Computed values

Crystal	Case	Theory	Remark	¹⁷O C_Q [MHz]	EFG asymmetry parameter η
amorphous InGaZnO4	O atom (bonded to 2 In and 1 Ga; 2.86 Å from the defect) at an O vacancy holding one H (charge -1; as H on metal; the missing O was bonded to 2 Ga and 1 Zn; nearest metals In at 2.0 Å, In at 2.1 Å, In at 2.4 Å, Ga at 2.8 Å and Ga at 3.5 Å)	r²SCAN	such values missed their lab check; a learned potential made the glass; it may ionize in a larger cell; metals trap two of the electrons, and in HSE06 such forms are almost never as stable as charge +1	-4.67	0.64